DFT results

When the reaction Ga(CH3)3(g) + NH2* → NH(Ga(CH3)2)* + CH4(g) (exchange with a surface group; the two bonds swap partners) at a surface Ga atom on otherwise H-covered GaN(0001) (H on three top atoms in four, a neighbouring Ga bears H, 1.05 nm² cell) is calculated with r2SCAN+rVV10 (remark: other bonds change too; the surface rearranged as it relaxed), the TS distance between the Ga and N atoms that become bonded is 1.98 angstrom, the TS distance between the C and H atoms that become bonded is 1.41 angstrom, the R(Ga-C) in the transition-state geometry, bond broken is 2.23 angstrom, the R(N-H) in the transition-state geometry, bond broken is 1.37 angstrom and the lower bound on ν‡ (imaginary mode, absolute value) is 1457 cm-1.
We ran r2SCAN-D4//ωB97X-D3(BJ) on the ligand-exchange pathway from MoO₂Br₂ + SiCl₄ to MoO₂BrCl + SiBrCl₃ in the gas phase (remark: not checked against measurements) and found that its enthalpy of activation at 298 K (singlet pathway, from separated reactants) is 129.2 kJ/mol.
When Ta(NH₃)I₃* → Ta(NH₃)I₂* + I* on the N-terminated ε-TaN(101̄1) surface is calculated with r2SCAN+rVV10//rev-vdW-DF2 (remark: this method puts whole depositions too far uphill), the ΔEr (each adsorbed species calculated separately) is -0.69 eV.
When La–Al co-doped polar o-phase ZrO₂ (Pca2_1) with La on 3.12% and Al on 3.12% of cation sites, compensated by vacancies on 1.56% of O sites (zero pressure, single Zr₃₀LaAlO₆₃ SQS realization, lowest switching path found with all atoms free to move independently, 32 f.u.) is calculated with r2SCAN+rVV10 (remark: not checked against measurements), the activation barrier for ferroelectric switching is 22.5 meV per formula unit.
We ran ωB97M-V//ωB97X-D3(BJ) on the product complex of the gas-phase ligand exchange MoO2Cl2 + Al(CH3)3 → MoO2(CH3)Cl + Al(CH3)2Cl (singlet) (remark: not checked against measurements) and found that its enthalpy at 298 K with respect to the infinitely separated reactants is -149.8 kJ/mol.
When a freestanding 0.64-nm-thick (100)-oriented thin film of titanium nitride in Fm3̄m (3 atomic layers thick, top surface covered by an ordered oxygen overlayer at 5.6 atoms nm⁻², T = 300 K, current ∥ [011]) is calculated with PBEsol on rescaled r2SCAN geometries (remark: not checked against measurements; partly reconstructed from the ideal cut), the Sharvin conductance per unit width with EF shifted by -0.2 eV is 5.83 G₀/nm, the Sharvin conductance per unit width with EF shifted by -0.1 eV is 6.27 G₀/nm, the Sharvin conductance per unit width with EF shifted by +0.1 eV is 6.46 G₀/nm and the Sharvin conductance per unit width with EF shifted by +0.2 eV is 6.64 G₀/nm.
When a substrate-free Hf₀.₅Zr₀.₅O₂ film 5 cation layers thick, cut parallel to the (111) plane of the monoclinic P21/c crystal (hafnium and zirconium occupying alternate planes, 4 H₂O added to each face of the 49 Å² cell) is calculated with one-shot HSE06 on r2SCAN+rVV10 orbitals and geometries (remark: not checked against measurements; sensitive to the arrangement of H), the change in ionization potential relative to the bare film (from the bulk VBM, averaged over both surfaces) is -0.93 eV.
We ran ωB97X-D3(BJ) on gaseous Ga(CH2Ph)Cl2 (name: (benzyl)dichlorogallium) and found that its gallium–carbon distance (centre to ligand) is 1.950 angstrom, its gallium–chlorine distance (centre to ligand) is 2.132 angstrom, its narrowest C–Ga–Cl angle is 122 °, its largest ∠C–Ga–Cl is 123 ° and its θ_Cl-Ga-Cl is 115 °.